monoclinic HfO2 in P21/c, Al on Hf's site next to interstitial Cu, charge +1, spin 1/2, about C1 symmetry, nucleus: O with 1 Cu at 1.95 Å and 3 Hf at 2.14 to 2.23 Å, 1.95 Å from the atom with the most spin / r²SCAN on HSE06 geometries (remark: in a test radical the isotropic part was over 25% off the all-electron value) / ¹⁷O hyperfine coupling (A<sub>xx</sub> + A<sub>yy</sub> + A<sub>zz</sub>)/3 -42.8 MHz / uniaxial hyperfine constant b of the oxygen-17 nucleus (A∥ = a + 2b) -17.2 MHz
monoclinic ZrO<sub>2</sub> in P2<sub>1</sub>/c, #14, silicon–tantalum defect pair (Si<sub>Zr</sub>–Ta<sub>Zr</sub>), charge 0, spin 1/2, about C1 symmetry, nucleus: O with 1 Si at 1.66 Å and 2 Zr at 2.14 to 2.20 Å, 1.66 Å from the atom with the most spin / HSE06 (remark: this charge is never the stable one) / ¹⁷O hyperfine coupling (A<sub>xx</sub> + A<sub>yy</sub> + A<sub>zz</sub>)/3 -64.7 MHz / uniaxial hyperfine constant b of the oxygen-17 nucleus (A∥ = a + 2b) -8.77 MHz / quadrupolar coupling constant χ of oxygen-17 -3.31 MHz / asymmetry parameter η 0.56 / atomic spin population (Voronoi partitioning) 0.055 electrons / PAW-sphere s spin population of the atom 0.007 electrons